First-principles data

HSE06 (relaxed in HSE06) run on self-trapped holes (a peroxide at charge +2) in amorphous In-Ga-Zn oxide (In:Ga:Zn = 5:1:3) (remark: a learned potential made the glass; not checked against measurements, and a related check on crystals missed) finished: standard deviation of the transition level ε(+2/+1) over sites at the valence band maximum = 0.18 eV, std. dev. over VBM sites of the (+2/+1) CTL above the VBM = 0.24 eV